First-principles data

As measured, GaAs (phase not stated) has a band gap of 1.43 eV (near room temperature). wurtzite GaAs [P63mc] was studied in HSE06, where its computed E_gap equals 1.41 eV. Cd3HgSTe3 [No. 156] was studied in PET-OMat-S+D3(BJ) (machine-learned potential), where its volume per atom equals 32.3 Å3/atom. Within r2SCAN+rVV10, WOBr3 [No. 12] (+2% uniaxial strain along [100], other dimensions held) is found to have an average nearest-neighbor distance ⟨dNN⟩ of 2.246 Å, a shortest Br–neighbor distance in the first coordination shell of 2.419 Å and a longest Br–neighbour distance in the first coordination sphere of 2.642 Å. Within r2SCAN, SnSi3Ge4 [No. 160] is found to have a formation energy from the elements of 0.07 eV atom⁻¹. Ti2W2C3 [C2/m] was studied in HSE06, where its formation energy from the elements equals -0.62 eV atom⁻¹. Cd3Hg2S5 [No. 119] was studied in HSE06, where its computed minimum direct band gap equals 1.279 eV. VPbO2 [R-3m] (-2% uniaxial strain along [11-20]) was studied in HSE06, where its largest local spin magnetic moment μ_spin equals 1.683 μB. Within PET-MAD-S 1.6 (machine-learned potential), BaMgAsH [No. 129] is found to have a single-crystal elastic constant C44 of 27.87 GPa, a Poisson's ratio (Hill) of 0.202, a polycrystalline longitudinal sound velocity of 4.229 km s⁻¹, a transverse sound velocity vt of the polycrystalline aggregate of 2.586 km s⁻¹ and a θD from elastic constants of 298.2 K.